DFT results

1. bare In0.5Ga0.5As(110), I atom (in H2ISi; bonded to Si) of reacted SiH2I2 (split into H2ISi (on As) and I (on In)), coverage 0.69 per nm²: r2SCAN on r2SCAN+rVV10 geometries (remark: the alloy is an ordered stand-in; other products may be lower) Bader charge of I (ground state) -0.52 e, Bader charge of I (with the core hole, counting its charge) 0.08 e, adsorbate's gain of Bader electrons with the core hole (which overstates the charge transfer) 0.42
2. bare, unpassivated (-111) surface of the monoclinic polymorph of HfO₂, I atom (in I3Ti; bonded to Ti, and to 2 Hf of the surface) of reacted TiI4 (split into I3Ti (on Hf and O) and I (on Hf)), coverage 0.76 per nm²: r2SCAN on r2SCAN+rVV10 geometries (remark: other products may be lower) Bader charge of I (ground state) -0.57 e, Bader charge of I (with the core hole, counting its charge) 0.05 e, adsorbate's gain of Bader electrons with the core hole (which overstates the charge transfer) 0.22
3. TiSi in Pnma, I migration by the interstitial mechanism, at rest I takes a site of Si and pushes that atom out, at the highest saddle for diffusion along [100], I next to 6 Ti and 3 Si, host Si/Ti displaced off the lattice sites: DFT-r2SCAN Bader charge of I -0.79 e, Bader volume of I 23.4 Å³
4. uncovered (110) face of tungsten, I atom (in I3Ti; bonded to Ti, and to 3 W of the surface; one of 2 alike) of reacted TiI4 (split into I3Ti (on W) and I (on W)), coverage 0.88 per nm²: r2SCAN on r2SCAN+rVV10 geometries (remark: other products may be lower) Bader charge of I (ground state) -0.48 e, Bader charge of I (with the core hole, counting its charge) -0.12 e, adsorbate's gain of Bader electrons with the core hole (which overstates the charge transfer) 0.75